Hg2CuTi-type Mn2CoGe, (110) slab, 8.0 Å film / DFT (LDA) (remark: doubtful: the run may have ended in a false, metastable or unconverged electronic or spin state) / degree of spin polarisation around EF: -1.21 %
ordered WVS2.5Se1.5 [P3m1], neutral vanadium vacancy (next to 6 S), 36-atom cell / DFT-r2SCAN (remark: doubtful: the k-mesh, or the interpolation on it, may be too coarse) / degree of spin polarisation around EF: -4.07 % / total spin moment per cell: 3.542 Bohr magnetons